Simulation summary

Calculations on Cl on O's site in amorphous InGaZnO4 of low density (4.75 g/cm³) with DD-PBE0 (remark: a learned potential made the glass; not checked against measurements; the sites that gave a value needn't be typical) yield a site-to-site spread (1σ) in the reaction energy of filling V_O from ½Cl<sub>2</sub> (empty q = 0, filled q = +1, E<sub>F</sub> at the CBM) of 0.35 eV and a site-to-site spread (1σ) in the reaction energy of filling V_O from ½Cl<sub>2</sub> (empty q = +2, filled q = +1, E<sub>F</sub> at the CBM) of 0.82 eV.